Calculated properties

Ge(100)-(2×1), with one H on each dimer atom, surface Ge atom (bonded to 3 Ge, and to Sn of the adsorbate; level with the adsorbate-free surface's top heavy atom) beside the adsorbed product of the step Ge-H* + Sn(NMe2)4 → Ge-Sn(NMe2)3* + HNMe2, coverage 0.78 per nm² by r²SCAN+rVV10 (remark: the product may have lower forms) → shortest Ge-Ge bond distance 2.45 Å, longest Ge–Ge bond 2.51 Å, d(Ge–Sn_ads) 2.62 Å